Crystal & Space group & Case & Theory & Calculated E$_{gap}$ [eV] \\
\hline
AlB$_2$N$_3$ & No. 156 & under biaxial strain of +2% in the (11-20) plane, other dimensions fixed & hybrid DFT (HSE06) & 4.37 \\
AcSr$_2$NaSe$_4$ & No. 10 & - & DSH & 3.09 \\
ZnSr$_2$O$_3$ & No. 44 & in the Sr$_2$CdO$_3$ lattice & r2SCANh & 3.00 \\
Ga4CO4 & I-4 & +1.5% uniaxial strain along [110], other dimensions held & B1WC & 3.31 \\
CrInO$_2$ & No. 166 & - & r2SCAN+rVV10 & 0.00 \\
PtZrHfSe$_6$ & No. 156 & biaxial ε$_∥$ = -0.5%, (0001) plane & DFT (LDA) & 0.00 \\
RhYLiP & No. 216 & - & hybrid DFT (HSE06) & 1.02 \\
Zn$_2$Pt$_2$Ba & No. 139 & - & HSE12 & 0.00 \\